First-principles data

With r2SCAN, we obtain for a TaV2/O-terminated diamond(110) stack an interface energy of -7.94 J/m². Calculations on ZrC on Si(001) with r2SCAN yield an interface energy of 1.20 J/m². Calculations on a Ho/GaSb(110) stack with r2SCAN yield an interface energy of -2.47 J/m². With r2SCAN, we obtain for a VRh/β-Ga2O3(100) stack an interface energy of 0.90 J/m². With r2SCAN, we obtain for TaNi2Ga on CdS(10-10) an interface energy of 1.02 J/m². With r2SCAN, we obtain for CaSn3 on Ge(001) an interface energy of 0.17 J/m². With r2SCAN, we obtain for a RhSi/Si(001) stack an interface energy of 1.37 J/m². Calculations on an YH2/6H-SiC(000-1) stack with r2SCAN yield an interface energy of 1.45 J/m². Calculations on a ScRh3/c-BN(001) stack with r2SCAN yield an interface energy of 3.49 J/m². With r2SCAN, we obtain for an AuCu/6H-SiC(000-1) stack an interface energy of 1.66 J/m². Calculations on a PtGe/3C-SiC(001) stack with r2SCAN yield an interface energy of 0.83 J/m². Calculations on a Ni3Al/AlGaN2(0001) stack with r2SCAN yield an interface energy of 2.01 J/m². Calculations on Ti3Ga on 3C-SiC(001) with r2SCAN yield an interface energy of 1.82 J/m². Calculations on a ZrNi3/AlGaN2(000-1) stack with r2SCAN yield an interface energy of 2.09 J/m². With r2SCAN, we obtain for Rh on AlGaSb2(001) an interface energy of -1.59 J/m². With r2SCAN, we obtain for a NbS/GaAs(110) stack an interface energy of 0.27 J/m². With r2SCAN, we obtain for a TaGe2/ZnO(0001) stack an interface energy of 0.90 J/m². Calculations on a WNi4/AlGaAs2(001) stack with r2SCAN yield an interface energy of 0.92 J/m². With r2SCAN, we obtain for La3Sn7 on InAlAs2(001) an interface energy of 0.24 J/m². With r2SCAN, we obtain for a NiSi2/AlP(001) stack an interface energy of 0.53 J/m². Calculations on C49-TiSi2 on ZnS(110) with r2SCAN yield an interface energy of 0.74 J/m². Calculations on CoSi on c-BN(110) with r2SCAN yield an interface energy of 4.31 J/m². With r2SCAN, we obtain for a SrSi/Si(001) stack, with In segregation an interface energy of 0.41 J/m². Calculations on a VB2/GaN(000-1) stack with r2SCAN yield an interface energy of 2.26 J/m². With r2SCAN, we obtain for an In/AlGaSb2(110) stack an interface energy of 0.26 J/m². With r2SCAN, we obtain for a W/GaP(001) stack an interface energy of 1.91 J/m². Calculations on a Pt2Ge/InAlP2(001) stack with r2SCAN yield an interface energy of 0.42 J/m². With r2SCAN, we obtain for a TiAl/GaAs(001) stack an interface energy of 0.58 J/m². With r2SCAN, we obtain for a HfC/ZnSe(001) stack an interface energy of -0.24 J/m². Calculations on a Pt2Sn3/GaN(0001) stack with r2SCAN yield an interface energy of 1.52 J/m². Calculations on a Ta2AlC/GaN(000-1) stack with r2SCAN yield an interface energy of -0.94 J/m². Calculations on Sr on InP(001) with r2SCAN yield an interface energy of -2.34 J/m².